A substrate-free layer, 0.65 nm thick, parallel to the (112) plane of TaP in No. 109 (6-atomic-layer slab, asymmetrically terminated, topmost layer Ta, 300 K, J ∥ [1-10]) was studied in PBEsol + non-self-consistent spin-orbit coupling on rescaled r2SCAN geometries (remark: not checked against measurements; functionals differ widely on its moments), where its width-normalised Sharvin conductance G_Sh/W equals 3.45 G₀/nm, its ballistic conductance per unit cross-sectional area equals 0.413 ×10¹⁵ S/m², its area-normalized ballistic conductance relative to bulk equals 10.8 and its conductivity relative to bulk at the same constant relaxation time equals 5.29.

wurtzite GaN with 33.3% In on the cation sublattice ((0001)-oriented film at +2% biaxial strain, single Ga₃₂In₁₆N₄₈ special quasirandom structure, monodomain) was studied in DFT-r2SCAN (remark: the same calculation in r2SCAN+rVV10 missed its lab check), where its effective d33 of a film clamped by its substrate, along the film normal equals 4.18 pm/V.

the reaction CH2OH* → CHOH* + H* on Pt(111) was studied in optB88-vdW//rev-vdW-DF2 (remark: the same calculation in rev-vdW-DF2 missed its lab check), where its forward barrier E_a,fwd, referenced to the adsorbed reactant equals 0.63 eV.

Within RPBE//r2SCAN+rVV10, the reaction Ga* + F* + Hhfac(g) → Ga(hfac)* + HF(g) at a top Ga atom (originally bonded to 5 F) on amorphous GaF3 (1.39 nm² cell) (remark: not checked against measurements; one site of one small amorphous model) is found to have a reaction energy of the ligand uptake step of 0.03 eV.

Ni(111) with adsorbed CH₃NCH was studied in rev-vdW-DF2, where its shortest C-Ni distance (adsorbate C, surface Ni) equals 1.86 Å, its shortest N-Ni distance (adsorbate N, surface Ni) equals 1.92 Å, its C–H bond distance in the adsorbate equals 1.10 Å and its max. C-N bond length (adsorbate) equals 1.47 Å.

Within DFT-HSE06, a Si atom (bonded to 3 O at 1.62 to 1.63 Å and 1 C at 1.87 Å; 0.5 Å into the amorphous SiO2 from the interface) in a stack of SiO₂/4H-SiC(1-100) stack (remark: one small model of the interface) is found to have a ground-state IAO charge of Si of 1.65 e.

the Hf site occupied by La in a stack of amorphous HfO₂ between two TiN(001) contacts with an extra 5.2 O per nm² (within the amorphous HfO₂ layer, d = 9.5 Å from the electrode's outermost plane, interface 2, 7 O neighbours, 8.6×10¹³ cm^-2) was studied in DFT-r2SCAN (remark: one site in one model; includes a wider rearrangement of the stack; not checked against measurements), where its defect formation energy at the Fermi energy of the electrode relative to double-hcp lanthanum and hcp hafnium equals 0.73 eV.

Within r2SCAN+rVV10, Ru(0001)-supported Sb6 cluster (most stable structure located, not reacted with the substrate) (remark: this method missed its lab check; a larger cell may hold a lower, longer shape; the program warned about an electronic state) is found to have an energy to remove one atom from the cluster as an isolated adatom of -0.23 eV.